First-principles data

- CaGeO3 (space group #15), Ca_{Ge}^× center, 40-atom host supercell: SOGGA net magnetic moment of the simulation cell (spin only) 2 μ_B, maximum local spin moment 0.600 μ_B
- Sr2SnO4 (space group #138), P_{O} center (site 2 of 3), site fraction 1/16: r2SCAN+rVV10 net magnetic moment of the simulation cell (spin only) 1 μ_B, maximum local spin moment 0.500 μ_B
- scheelite-type ZrGeO4, Cd_{Zr} center, site fraction 1/4: r2SCAN net magnetic moment of the simulation cell (spin only) 2 μ_B, maximum local spin moment 0.264 μ_B
- ordered In0.25Al0.75N (space group #6), O_{N} center (site 2 of 8), site fraction 1/16: r2SCAN+D4 net magnetic moment of the simulation cell (spin only) 0.926 μ_B, maximum local spin moment 0.110 μ_B